Simulation summary

r2SCAN gives triclinic Mg8V5O16 (P1, #1) an E_form of -2.80 eV per atom.

r2SCAN predicts that In2AlP3 (I-4m2) has an E_form of -0.48 eV per atom.

r2SCANh predicts that ScIn3S6 (I41/amd) has an E_form of -1.13 eV per atom.

r2SCAN gives orthorhombic NbGaGe (Fdd2, #43) an E_form of -0.34 eV per atom.

r2SCAN predicts that Nb3S4 (P63/m) has an E_form of -1.30 eV per atom.

r2SCAN gives tetragonal Mg2Co5GeB2 (P4/mbm, #127) an E_form of -0.20 eV per atom.

HSE06 predicts that orthorhombic Co2Mn3O8 (Pmn2_1, #31) has an E_form of -1.66 eV per atom.

r2SCAN predicts that ScIn7 (P4/mmm) has an E_form of -0.15 eV per atom.

r2SCAN predicts that tetragonal SmHO (P4/nmm, #129) has an E_form of -2.41 eV per atom.

r2SCAN gives V2Ru3In (P4/mmm) an E_form of -0.30 eV per atom.

HSE06 predicts that double perovskite Ba2NiMoO6 has an E_form of -2.39 eV per atom.

HSE06 gives CrP2O6 (C2/c) an E_form of -2.21 eV per atom.

r2SCAN predicts that Cs3AuPb4 (Pmmn) has an E_form of -0.40 eV per atom.

r2SCANh predicts that orthorhombic SrZnO2 (Pnma, #62) has an E_form of -2.33 eV per atom.

r2SCAN+rVV10 predicts that TlYTe4 (P4/nbm) has an E_form of -0.82 eV per atom.

r2SCAN gives orthorhombic Hf2TiN (Immm, #71) an E_form of -1.02 eV per atom.